DFT results

MACE-MPA-0 (machine-learned potential) run on TiNb3Mo2C3 (P3m1) finished: elastic constant C44 = 48.53 GPa, Poisson's ratio (Hill average) = 0.354
SevenNet-l3i5 (machine-learned potential) run on ZnCdMgO₃ (No. 164) finished: elastic constant C44 = 52.23 GPa, Poisson's ratio (Hill average) = 0.338
MACE-MPA-0 (machine-learned potential) run on AlGa₄P₅ (No. 160) finished: elastic constant C44 = 36.95 GPa
MACE-MPA-0 (machine-learned potential) run on Ta₂HfC₃ (No. 139) finished: elastic constant C44 = 206.8 GPa, Poisson's ratio (Hill average) = 0.225, longitudinal speed of sound in a polycrystal = 6.872 km/s, transverse speed of sound in a polycrystal = 4.093 km/s, elastic Debye temperature = 596.4 K
PBE run on AlGaInSb₃ (No. 156) (remark: doubtful) finished: elastic constant C44 = 21.82 GPa, Poisson's ratio (Hill average) = 0.278, Vickers hardness (empirical estimate) = 3.361 GPa, longitudinal speed of sound in a polycrystal = 3.824 km/s, transverse speed of sound in a polycrystal = 2.119 km/s, elastic Debye temperature = 220.9 K
SevenNet-0 (machine-learned potential) run on W₂TaHf₃N₆ (No. 174) finished: elastic constant C44 = 54.12 GPa, highest zone-centre vibration of the computed cell = 624.3 cm⁻¹, energy of mixing from HfWN2 and HfTaN2 in the P3 structure = 18.83 meV/atom, Poisson's ratio (Hill average) = 0.384, longitudinal speed of sound in a polycrystal = 4.727 km/s, transverse speed of sound in a polycrystal = 2.051 km/s
PET-OMat-S (machine-learned potential) run on TaNbN2 (P-6m2) finished: elastic constant C44 = 194.2 GPa
MACE-MPA-0 (machine-learned potential) run on RuZrBa₂O₆ (No. 123) finished: elastic constant C44 = 71.02 GPa, highest zone-centre vibration of the computed cell = 680.8 cm⁻¹
MACE-MPA-0+D3(BJ) (machine-learned potential) run on HgBrI (No. 115) finished: elastic constant C44 = 5.78 GPa
PBE run on tetragonal TaNaO₃ (No. 127) finished: elastic constant C44 = 85.03 GPa
PET-OMAD-S (machine-learned potential) run on W₂TaN₃ (No. 187) finished: elastic constant C44 = 100.3 GPa, Poisson's ratio (Hill average) = 0.325
PET-OMat-S (machine-learned potential) run on TiCdPAs (No. 160) finished: elastic constant C44 = 6.03 GPa
MACE-MPA-0 (machine-learned potential) run on AlGa₃O₆ (No. 146) finished: elastic constant C44 = 87.28 GPa, Poisson's ratio (Hill average) = 0.294, longitudinal speed of sound in a polycrystal = 7.758 km/s, transverse speed of sound in a polycrystal = 4.188 km/s, elastic Debye temperature = 654.0 K
SevenNet-0 (machine-learned potential) run on RuTiBa₂O₆ (No. 123) finished: elastic constant C44 = 84.70 GPa, Poisson's ratio (Hill average) = 0.286
PET-OMat-S (machine-learned potential) run on Al₄Zr₃HfN₈ (No. 164) finished: elastic constant C44 = 112.6 GPa, highest zone-centre vibration of the computed cell = 675.0 cm⁻¹, energy of mixing from ZrAlN2 and HfAlN2 in the P-3m1 structure = -1.417 meV/atom, Poisson's ratio (Hill average) = 0.230, longitudinal speed of sound in a polycrystal = 8.053 km/s, transverse speed of sound in a polycrystal = 4.771 km/s
SevenNet-0 (machine-learned potential) run on AgLiO (No. 139) finished: elastic constant C44 = 13.90 GPa, Poisson's ratio (Hill average) = 0.311, longitudinal speed of sound in a polycrystal = 3.873 km/s, transverse speed of sound in a polycrystal = 2.029 km/s, elastic Debye temperature = 281.0 K